First-principles data

[PBEsol] ZnCdGeSiO₆ (No. 146), Cu_{Cd}, 1 of 4 replaced: net spin moment of the cell = 0.998 μB, largest spin moment on one atom = 0.606 μB
[WC] La₈SnPb₅ (No. 82): formation energy = -0.65 eV per atom
[r²SCAN] MnSbSe₂I (No. 12), Sn_{Sb}, 16.7% Sn doping: calculated widest gap near the Fermi level = 1.024 eV, calculated gap between filled and empty levels = 0.000 eV
[LDA] Na₄SnS₄ (No. 114), (001) facet, thickness t = 6.9 Å: ionization potential = 6.11 eV